Within PBEsol ΔSCF on r²SCAN+rVV10 geometries, a surface F atom (bonded to Hf; 0.4 Å below the adsorbate-free surface's top heavy atom) beside intact adsorbed AlMe2Cl on fluorinated monoclinic HfO2(-111), with 18.3 F per nm² (coverage 0.76 per nm²) (remark: its lab check passed, but had no case like this; the surface is metastable, as it has a lower form; a bond of the surface opens) is found to have a binding energy Eb of the fluorine 1s level with respect to the vacuum level of the surface without adsorbates (calibrated to one measured line) of 691.02 eV.